According to PET-OMat-S (machine-learned potential), AlGaAsN [No. 25] has a Ga2AsN–Al2AsN mixing energy (P-4m2 endmembers as reference) of -2.364 meV/atom.